Calculated properties

Formula	Symmetry	Case	Method	Remark	Result	expt.
Al2NiPt	P4/mmm	-	GGA-PBEsol	doubtful: the cell and its end members may not have kept one structure	mixing energy relative to NiAl and PtAl in the Pm-3m structure 9.667 meV per atom	-
cubic diamond (C)	-	(001) in-plane biaxial strain of +1.6%	GGA-PBEsol	-	mass density 3.450 g/cc; average nearest-neighbour interatomic distance 1.554 Å; d_min(C–first shell) 1.554 Å; distance from C to its farthest first-shell neighbor 1.554 Å; perpendicular strain ε⊥ along the (001) normal -0.419 %	unstrained C (diamond, Fd-3m): density 3.5 g/cm³ (CVD)
anti-CdCl2-type Cs2O	R-3m	-	GGA-PBEsol	-	electron band mass 0.35 m_0	-
AlAs	-	-	LDA	-	reciprocal of the direction-averaged inverse hole effective mass 0.223 m_0	-
BeS2Zn	P3m1	(0001) in-plane biaxial strain of -3%	HSE06@PBE	-	calculated minimum direct energy gap 4.255 eV	-
β-brass (CuZn)	Pm-3m	(111) in-plane biaxial strain of +2%	GGA-PBEsol	-	calculated VBM–CBM gap 0.00 eV	unstrained CuZn (Pm-3m): band gap 0 eV (metallic, no gap)
B2 AlCo	Pm-3m	[110] axis strained uniaxially by +2.25%	EAM (force field)	-	softest optical mode frequency at q = 0 (negative if unstable) 340.5 cm⁻¹	-
CdTe	-	(001) in-plane biaxial strain of -0.5%	GGA-PBEsol	-	electron band mass 0.05 m_0	unstrained CdTe (F-43m): electron mass 0.11 m_e (298 K)
Ta2RuAl	I4/mmm	-	PET-OMAD-S (machine-learned potential)	doubtful: it relaxed to a cell whose proportions differ from the given one's by over 8%	enthalpy of formation -0.19 eV per atom	-
dolomite (C2CaMgO6)	-	-	GGA-PBEsol	-	lattice parameter along the a axis 4.818 Å; unit-cell edge length c 15.85 Å; mass density 2.882 g/cc; average nearest-neighbour interatomic distance 1.480 Å; d_min(Ca–first shell) 2.369 Å; distance from Ca to its farthest first-shell neighbor 2.369 Å	a = 4.812 Å (dolomite, single crystal, X-ray diffraction), density 2.85 g/cm³ (dolomite, specific gravity)
wurtzite ZnO	P63mc	at 8 GPa	PBEsol on HSE06 bands+SOC	-	directionally averaged electron mobility at 300 K 256.5 cm² V⁻¹ s⁻¹; mobility of electrons within the basal plane at T = 300 K 279.8 cm² V⁻¹ s⁻¹; c-axis component of the electron mobility tensor at 300 K 210.0 cm² V⁻¹ s⁻¹	ZnO (P63mc) at ambient pressure: electron mobility 205 cm²/(V s) (298 K, Hall mobility), electron mobility 150 cm²/(V s) (in the basal plane); ZnO (hexagonal, P63mc): electron mobility 96 cm²/(V s) (single crystal, 6.6e+17 carriers per cm³, along c, Hall mobility, hydrothermal, n-type)
Ni4Sn4Ti3Zr	P-43m	-	GGA-PBEsol	-	mass density 7.542 g/cc; average nearest-neighbour interatomic distance 2.553 Å; lattice parameter along the a axis 5.924 Å; average nearest-neighbor distance around Ti (CN = 4) 2.553 Å; average nearest-neighbor distance around Zr (CN = 4) 2.602 Å	-